Simulation summary

Q: What does r²SCAN give for Cl in an interstitial position in hexagonal La2O3 (remark: the spin is unsure; a lower state may be missing; the guest may have taken a host atom's site)?
A: The unpaired electron count at charge +2 is 1 and the unpaired electron count at charge 0 is 1.

Q: What does r2SCAN-D4//ωB97X-D3(BJ) give for the gas-phase dissociation HfF3(NMe2) → HfF2(NMe2) + F (remark: not checked against measurements)?
A: The bond dissociation energy at 0 K is 6.82 eV.

Q: What does DD-r2SCAN give for N-site Si in wurtzite AlN (spin state with total moment 2 μB for defect charge +1 and 1 μB for defect charge 0) (remark: the carrier changes its orbital on the way; such barriers missed their lab check, and real ones can be far lower)?
A: The Marcus barrier height for hole trapping at the defect with charge 0 is 1.20 eV.

Task: estimate the ωB97M-V/SMD//B3LYP-D4 result for F⁻-mediated splitting of SiH(OH)2-GeH3 (SiGe model cluster) at its Si–Ge bond under aqueous conditions (1 M etchant, 3 more waters treated explicitly, associative channel) (remark: this method missed its lab check).
Answer: electronic energy change on forming the reactant complex from the isolated reactants -56.4 kJ mol⁻¹, electronic energy of TS1 (Si–F bond formation) relative to the isolated reactants -34.8 kJ mol⁻¹, electronic energy change from the separated reactants to the first intermediate (adduct) -48.3 kJ mol⁻¹, electronic energy ΔE of the second TS (rupture of the Si–Ge bond) measured from the separated reactants -43.3 kJ mol⁻¹, ΔE_elec of INT2 (bond broken, new group on the center) vs. separated reactants -64.3 kJ mol⁻¹ and electronic energy of TS3 (H transfer) relative to the separated reactants -44.5 kJ mol⁻¹